Compound, System, Theory, Remark, (+1/0) defect level above E_V of β-Ga2O3 [eV], Transition level below conduction band of β-Ga2O3 (+1/0) [eV], Thermodynamic charge-state transition energy (+1/0) measured from the valence band top of amorphous Al2O3 [eV], "Thermodynamic transition level (+1/0), energy below the conduction band minimum of amorphous Al2O3 [eV]"
missing O atom near the interface of noncrystalline Al2O3 with the β-Ga2O3(-201) surface, "site in the amorphous Al2O3 film, 2.6 Å off interface 2, CN = 3 (Al)", DFT-HSE06, one site in one model; a metastable level; this method missed its lab check, 3.44, 0.75, 2.73, 2.71